Calculated properties

crystal, space group, method, shear modulus (Hill average) [GPa], Young's modulus (Hill average) [GPa], highest zone-centre vibration of the computed cell [cm⁻¹], energy of mixing from Sr2TeH2 and Sr2SeH2 in the I4/mmm structure [meV/atom], Poisson's ratio (Hill average), longitudinal speed of sound in a polycrystal [km/s]
Sr8TeSe3H8, "C2/m, no. 12", PET-OMat-S (machine-learned potential), 18.09, 46.99, 977.4, 6.123, 0.299, 3.867